Computed values

When wurtzite CdSe (P63mc) with Al on 2.78% of the Cd sites (4.9×10²⁰ cm⁻³) (periodic array of neutral dopants, at the undoped r2SCAN+rVV10 lattice, no spin-orbit coupling) is calculated with HSE06 on r2SCAN geometries (remark: this method missed its lab check), the computed change in Eg with doping (host-like valence edge to host-like conduction edge) is -0.067 eV.

When heavily antimony-doped InP (F-43m, 1.2×10²¹ dopant atoms/cm³ on 6.25% of the phosphorus sites) (ordered neutral dopants, r2SCAN+rVV10 lattice parameters of the pristine host, spin-orbit coupling neglected) is calculated with HSE06 on r2SCAN geometries (remark: this method missed its lab check), the computed change in Eg with doping (host-like valence edge to host-like conduction edge) is -0.057 eV.